Simulation summary

TASK on r²SCAN geometries gives heavily antimony-doped GaN (P63mc, 2.78% of the nitrogen replaced, 1.2×10²¹ dopant atoms/cm³) (regularly spaced neutral dopants, constrained to the pristine r2SCAN cell, no SO coupling) (remark: not checked against measurements) a computed mean energy of the Sb p level in the gap (above the valence band edge) of 0.88 eV, a computed bottom of the Sb p level in the gap (above the valence band edge) of 0.43 eV, a computed top of the Sb p level in the gap (above the valence band edge) of 1.36 eV, a filling of the Sb p level in the gap of 100 % and a share on Sb of the Sb p level in the gap of 37 %.